Crystal, Symmetry, Functional, Result
Sr4MnP4, P42/nmc, r2SCAN+rVV10, site moments (Mn) 3.05 μB; site moments (P) -0.09 μB
C28H46Mn, P-1, r2SCAN+rVV10, site moments (Mn) 0.89 μB
Na3Bi2VSe6, No. 12, r2SCAN+rVV10, site moments (V) 1.93 μB
Na3Sc3CrTe8, No. 166, r2SCAN+rVV10, site moments (Cr) 3.16 μB
WFe22B6, F-43m, r2SCAN, site moments (W) -0.61 μB; site moments (B) -0.21 μB
Mn3O4, No. 88, r2SCAN+U, site moments (O) 0.00 μB
NaCeMgBr6, No. 163, r2SCAN+U, site moments (Ce) 1.01 μB
Na3Pu2SnS6, No. 12, r2SCAN, site moments (Pu) 4.43 μB
MnPt5Au2, No. 139, r2SCAN, site moments (Mn) 4.09 μB; site moments (Au) 0.04 μB
Pu2BrCl4, No. 166, r2SCAN+U, site moments (Pu) 5.20 μB; site moments (Br) -0.03 μB
ZrMn2Ge2, No. 139, r2SCAN, site moments (Zr) -0.18 μB; site moments (Mn) 2.64 μB; site moments (Ge) -0.07 μB
Mg3MnO2(BO3)2, No. 12, r2SCAN+U, site moments (Mn) 2.78 μB
Co4PdPt5, No. 123, r2SCAN, site moments (Pd) 0.21 μB
TiFePt14, No. 123, r2SCAN, site moments (Ti) -0.04 μB; site moments (Fe) 3.56 μB
NaPdInF6, No. 163, r2SCAN, site moments (Pd) 1.43 μB; site moments (F) 0.07 μB
YHf2Sn, No. 63, r2SCAN, site moments (Y) 0.06 μB
K3CeV2O8, No. 164, r2SCAN+U, site moments (Ce) 0.94 μB
La2Co3Sn, No. 166, r2SCAN, site moments (La) -0.25 μB; site moments (Co) 1.77 μB
Ag3MnBr7, No. 8, r2SCAN+U+rVV10, site moments (Mn) 4.41 μB
BaCa2Ag, No. 63, r2SCAN, site moments (Ba) 0.04 μB
CmSb5O12, R-3m, r2SCAN, site moments (Cm) 6.69 μB
K2MnU2Te6, No. 12, r2SCAN+rVV10, site moments (Mn) 4.47 μB; site moments (U) 2.27 μB
NiF4, C2/m, r2SCAN+U+rVV10, site moments (Ni) 1.75 μB
VMnCoIr, No. 47, r2SCAN, site moments (V) 0.46 μB; site moments (Mn) 3.53 μB; site moments (Co) 1.68 μB; site moments (Ir) 0.24 μB